Computed values

compound & symmetry & experiment & functional & remark & result \\
\hline
H$_4$K$_2$N$_2$O$_2$Si & P2$_1$/c, #14 & - & hybrid DFT (HSE06) & - & electronic permittivity 2.52; refractive index 1.59; birefringence 0.010; reflectance below the gap 0.052; electronic polarisability 10.0 Å³ per formula unit \\
Ag2MgSiTe4 & I-42m & - & r2SCAN and r2SCAN+rVV10 & - & electronic permittivity 7.99; ionic permittivity 1.84; refractive index 2.83; birefringence 0.156; reflectance below the gap 0.228; electronic polarisability 41.2 Å³ per formula unit \\
wurtzite gallium mononitride & P6$_3$mc, #186 & electronic permittivity = 5.5, refractive index = 2.5 (298 K) & DFT (r2SCAN) & - & electronic permittivity 5.42; ionic permittivity 4.47; refractive index 2.33; birefringence 0.035; reflectance below the gap 0.159; electronic polarisability 3.24 Å³ per formula unit \\
Y2Te3 & C2/m & - & r2SCAN and r2SCAN+rVV10 & - & electronic permittivity 8.27; ionic permittivity 8.66; refractive index 2.88; birefringence 0.101; reflectance below the gap 0.234; electronic polarisability 29.2 Å³ per formula unit \\
AgCoF$_3$ & P$\bar{1}$, #2 & - & hybrid DFT (HSE06) & - & electronic permittivity 2.57; refractive index 1.60; birefringence 0.005; reflectance below the gap 0.054; electronic polarisability 5.71 Å³ per formula unit \\
F$_6$FeTi & C2, #5 & - & hybrid DFT (HSE06) & - & electronic permittivity 2.62; refractive index 1.62; birefringence 0.036; reflectance below the gap 0.056; electronic polarisability 8.52 Å³ per formula unit \\
Bi$_2$SrTe$_4$ & R$\bar{3}$m, #166 & - & hybrid DFT (HSE06) & - & electronic permittivity 13.3; refractive index 3.65; birefringence 0.703; reflectance below the gap 0.325; electronic polarisability 48.1 Å³ per formula unit \\
La$_3$O$_6$Y & R$\bar{3}$, #148 & - & hybrid DFT (HSE06) & - & electronic permittivity 3.70; refractive index 1.92; birefringence 0.025; reflectance below the gap 0.100; electronic polarisability 19.8 Å³ per formula unit \\
MgHgO2 & R-3m & - & hybrid DFT (HSE06) & - & electronic permittivity 4.52; refractive index 2.13; birefringence 0.234; reflectance below the gap 0.130; electronic polarisability 6.87 Å³ per formula unit \\
strontium scandate (SrSc$_2$O$_4$) & Fd$\bar{3}$m, #227 & - & DFT (r2SCAN) & - & electronic permittivity 3.83; ionic permittivity 15.6; refractive index 1.96; birefringence 0.000; reflectance below the gap 0.105; electronic polarisability 11.5 Å³ per formula unit \\
CsGaHO$_{10}$P$_3$ & C2, #5 & - & DFT (r2SCAN) & has imaginary modes & electronic permittivity 2.41; refractive index 1.55; birefringence 0.024; reflectance below the gap 0.047; electronic polarisability 17.5 Å³ per formula unit; highest polar longitudinal frequency 1379 cm-1 \\
Ca(HSeO3)2·H2O & P-1 & - & DFT (r2SCAN) & - & electronic permittivity 2.84; ionic permittivity 3.37; refractive index 1.68; birefringence 0.074; reflectance below the gap 0.065; electronic polarisability 14.9 Å³ per formula unit \\
CaNiO$_{12}$P$_4$ & C2/c, #15 & - & r2SCAN+U and HSE06 & - & electronic permittivity 2.52; ionic permittivity 2.90; refractive index 1.59; birefringence 0.026; reflectance below the gap 0.052; electronic polarisability 18.3 Å³ per formula unit \\
Mg3MnTe4 & Pmn21 & - & r2SCAN+rVV10 and HSE06 & - & electronic permittivity 5.20; ionic permittivity 2.24; refractive index 2.28; birefringence 0.030; reflectance below the gap 0.152; electronic polarisability 36.7 Å³ per formula unit \\
MnRhSiTi & F$\bar{4}$3m, #216 & - & DFT (r2SCAN) & - & electronic permittivity 26.7; ionic permittivity 26.3; refractive index 5.17; birefringence 0.000; reflectance below the gap 0.457; electronic polarisability 10.7 Å³ per formula unit \\
HfO$_4$Sr$_2$ & I4$_1$/acd, #142 & - & DFT (r2SCAN) & has imaginary modes & electronic permittivity 3.79; refractive index 1.95; birefringence 0.016; reflectance below the gap 0.103; electronic polarisability 12.2 Å³ per formula unit; highest polar longitudinal frequency 701 cm-1 \\
MoO$_4$VZn & C2/c, #15 & - & r2SCAN+U and HSE06 & - & electronic permittivity 5.24; ionic permittivity 6.48; refractive index 2.29; birefringence 0.261; reflectance below the gap 0.154; electronic polarisability 11.1 Å³ per formula unit \\
Ba2ZrSnO6 & Fm-3m & - & DFT (r2SCAN) & - & electronic permittivity 4.28; ionic permittivity 20.0; refractive index 2.07; birefringence 0.000; reflectance below the gap 0.121; electronic polarisability 18.0 Å³ per formula unit \\
Y2Ag2SeS3 & Cm & - & DFT (r2SCAN) & - & electronic permittivity 7.17; ionic permittivity 9.81; refractive index 2.68; birefringence 0.133; reflectance below the gap 0.208; electronic polarisability 29.0 Å³ per formula unit \\
samsonite (Ag$_4$MnS$_6$Sb$_2$) & - & - & hybrid DFT (HSE06) & - & electronic permittivity 7.77; refractive index 2.79; birefringence 0.045; reflectance below the gap 0.223; electronic polarisability 46.7 Å³ per formula unit \\
B2 muriate of potash & - & KCl (Fm-3m): refractive index = 1.5 (at 2500 nm); KCl (NaCl type, Fm-3m): electronic permittivity = 2.1 (infrared reflectivity oscillator fit) & hybrid DFT (HSE06) & - & electronic permittivity 2.51; refractive index 1.58; birefringence 0.000; reflectance below the gap 0.051; electronic polarisability 4.15 Å³ per formula unit \\
Ba3Co2RuO9 & Cm & - & hybrid DFT (HSE06) & - & electronic permittivity 5.53; refractive index 2.35; birefringence 0.339; reflectance below the gap 0.163; electronic polarisability 28.5 Å³ per formula unit \\
As$_4$BeCdSn$_2$ & I$\bar{4}$2m, #121 & - & r2SCAN and r2SCAN+rVV10 & - & electronic permittivity 13.7; ionic permittivity 2.23; refractive index 3.70; birefringence 0.027; reflectance below the gap 0.330; electronic polarisability 38.2 Å³ per formula unit \\
BaCaSn2O6 & Pmn21 & - & hybrid DFT (HSE06) & - & electronic permittivity 3.97; refractive index 1.99; birefringence 0.007; reflectance below the gap 0.110; electronic polarisability 15.9 Å³ per formula unit \\